Simulation summary

Calculations on Zr(NEtMe)4 adsorbed on bare GaN(10-10) (coverage 0.55 per nm², intact) with r2SCAN+rVV10 (remark: not checked against measurements; partly dissociated, with a bond stretched by over 18%) yield an adsorption energy (negative if bound) of -4.70 eV.
Calculations on the point defect Fe_Al in w-AlN (charge -1, spin 2, about Cs symmetry, nucleus: Al with 4 N at 1.84 to 1.91 Å, 3.13 Å from the atom with the most spin, mean of 2 alike) with r2SCAN on HSE06 geometries yield a quadrupole coupling eQVzz/h of ²⁷Al of -4.49 MHz and a net spin on the atom (in its Voronoi cell) of 0.008 electrons.
Calculations on an S vacancy near the interface of amorphous HfO₂ on single-layer MoS₂ (1.5 Å into the monolayer MoS2 from interface 2, total charge 0, reaction: the S vacancy + H2 → 2 H on its cations) with HSE06+D3(BJ) (remark: one path at one site in one model; not checked against measurements) yield a reaction energy (final less initial state) of -0.49 eV.
Calculations on molybdenum phosphide (MoP) in P-6m2, hexagonal (WC-type structure, in tension along [0001], other stresses relaxed) with r2SCAN (remark: past the first instability in r2SCAN) yield a distance between the Mo-P neighbours that the load stretches most (at 17.5% tensile strain) of 2.565 Å, a distance between the Mo-P neighbours that the load stretches most (at 20% tensile strain) of 2.584 Å, a distance between the Mo-P neighbours that the load stretches most (at 22.5% tensile strain) of 2.602 Å, a distance between the Mo-P neighbours that the load stretches most (at 25% tensile strain) of 2.621 Å, a distance between the Mo-P neighbours that the load stretches most (at 27.5% tensile strain) of 2.644 Å and a distance between the Mo-P neighbours that the load stretches most (at 30% tensile strain) of 2.667 Å.
With r2SCAN, we obtain for an O atom (bonded to 2 In and 1 Zn; to 2 In and 2 Zn without the defect; 2.71 Å from the defect) at interstitial H (charge +1; as a hydroxyl; nearest metals Zn at 2.3 Å, In at 2.7 Å, Zn at 2.8 Å, In at 2.9 Å and Zn at 3.0 Å) in amorphous In-Zn oxide (In:Zn = 1:2) (remark: not checked against measurements; a learned potential made the glass; includes a lasting rearrangement of the glass; without the cell's charged background, about 0.2 eV higher per unit of positive charge; with the core hole its sign may differ) an initial-state O 1s binding-energy shift (relative to its element's mean in the defect-free film) of -0.51 eV and an initial-state O 1s binding-energy shift (relative to the same atom without the defect) of -0.31 eV.
With r2SCAN+rVV10, we obtain for a free-standing (101) film of 5 cation layers cut from polar orthorhombic (Pca21) ZrO2 (polar axis c, bare) (remark: not checked against measurements; it may have no barrier to the lower form; only metastable) a mean bond length of O bound to 2 cations (at the polarization's negative face) of 2.00 Å, a mean Bader charge of O bound to 2 cations (at the polarization's negative face) of -1.25 e, a mean bond length of O bound to 3 cations (at the polarization's negative face) of 2.15 Å and a mean Bader charge of O bound to 3 cations (at the polarization's negative face) of -1.31 e.
Calculations on the reaction Si2H6(g) → SiH3* + SiH3* (dissociative adsorption; SiH3 goes to the Ga atom and SiH3 to the As atom) at two top atoms that face each other across a trough (bare Ga and bare As) on clean GaAs(110) (1.35 nm² cell) with RPBE//r2SCAN+rVV10 (remark: r2SCAN+rVV10 missed its lab check on barriers) yield an activation barrier (from the adsorbed state) of 1.64 eV, a transition-state energy (relative to the separated reactants) of 1.91 eV, a reverse barrier of 1.40 eV and an overall barrier (largest rise from any state to a later one) of 1.91 eV.
With HSE06 ΔSCF on r2SCAN+rVV10 geometries, we obtain for an O atom (in C6H14O3V; bonded to V) of the adsorbed product of the step Si-H* + VO(OiPr)3 → Si-VO(OiPr)2* + iPrOH on Si(100)-(2×1), with one H on each dimer atom (coverage 0.85 per nm²) (remark: its lab check passed, but had no case like this; the product may have lower forms; less sure, as electrons probably drifted into a level that the hole pulls down) a core-level O 1s binding energy (from the vacuum level of the adsorbate-free surface, calibrated to one measured line) of 535.10 eV.
With rev-vdW-DF2, we obtain for the reaction Ni(dmap)2* + H* → Ni(dmap)* + Hdmap* on Ni/Si-terminated NiSi(111) precovered with 2.6 H per nm² (1.54 nm² cell, Hdmap: 1-dimethylamino-2-propanol, dmap: 1-dimethylamino-2-propoxide) (remark: the barrier may be far too high, as the path may not begin at the reactant's lowest pose; the barrier may be too low, as DFT didn't follow the whole path) a Ni-O distance in the transition state (breaking bond) of 1.88 Å, a O-H distance in the transition state (forming bond) of 1.57 Å, a magnitude of the transition state's imaginary frequency (rigid slab) of 691 cm-1, a net Bader charge on the adsorbate in the transition state of -0.79 e and a zero-point correction to the forward barrier of -0.10 eV.
With r2SCAN+rVV10, we obtain for the band of the rock of CH3 bonded to C (mixed with the twist of CH2 bonded to C and three Mo; the lower in wavenumber of 2 such; one mode per cell) at the reacting site before the step Et* + H* → C2H6 (earlier: C2H6 dissociates at a bond to H) on pristine Mo(110) slab (1.1 nm² cell) (remark: not checked against measurements) an infrared intensity (per cell, field normal to the surface) of 0.0 km/mol.
Calculations on the point defect Ti_Si in ZrSiO₄ in I4₁/amd, tetragonal (in the growth that favours it most, with chemical potentials relative to the elements of -7.8 eV for Ti and -7.11 eV for Si) with r2SCAN with HSE06 band edges (remark: not checked against measurements) yield a formation energy with Fermi level at valence band top (charge +2) of 0.63 eV, a formation energy with Fermi level at valence band top (charge 0) of 0.84 eV, a formation energy with Fermi level at valence band top (charge -1) of 6.41 eV, a formation energy with Fermi level at valence band top (charge -2) of 13.06 eV and a formation energy with Fermi level in mid gap of 0.84 eV.
Calculations on Bi on Zn's site in wurtzite ZnO in P63mc (net spin 0 μB at charge +3 and 1 μB at charge +2) with r2SCAN (remark: one charge would lose its carrier to a band; such values missed their lab check) yield an effective phonon energy (charge +3, along the +3/+2 configuration coordinate) of 23 meV, a relaxation energy (charge +2, from the geometry of charge +3) of 0.89 eV, a Huang Rhys factor (charge +2, from the geometry of charge +3) of 29, an effective phonon energy (charge +2, along the +3/+2 configuration coordinate) of 27 meV and an emission width at 0 K (electron capture at charge +3) of 0.34 eV.
Calculations on polar Pca2₁ HfO₂ containing Y on 12.5% of cation sites together with compensating O-site vacancies on 3.12% of O sites ((111) film at 0% biaxial strain, one quasi-random Hf28Y4O62 cell, uniform polarization reversal with oxygen crossing the cation planes, through Pbcm) with HSE06 on r2SCAN+rVV10 geometries (remark: not checked against measurements) yield a switching barrier of 206.1 meV per formula unit.
With r2SCAN+rVV10, we obtain for O₃ on fluorinated cubic bixbyite Y₂O₃(111) at 9.3 F nm⁻² (coverage 0.52 per nm², intact) (remark: the gap nearly closes, so it's sensitive to the cell and method; one of several forms of this termination) a shortest bond from adsorbate O to surface Y of 2.40 Å and a largest change in O-O bond length on adsorption of 0.064 Å.
Calculations on a surface Hf atom (bonded to 6 O and H; 1.4 Å below the adsorbate-free surface's top heavy atom; one of 3 alike) beside intact adsorbed Si2H6 on pristine monoclinic HfO₂(-111) (coverage 0.76 per nm²) with HSE06 ΔSCF on r2SCAN+rVV10 geometries (remark: its lab check passed, but had no case like this; at best metastable, as a reacted form is lower; less sure for a transition metal in a compound) yield a core-level Hf 4f7/2 binding-energy shift (relative to the substrate's own line) of 0.02 eV.
Calculations on the gas-phase dissociative electron attachment e⁻ + ZrCl2(NEtMe) → ZrCl2⁻ + NEtMe with CCSD(T)//ωB97X-D3(BJ) (remark: not checked against measurements) yield a thermochemical threshold energy at 0 K of 2.68 eV.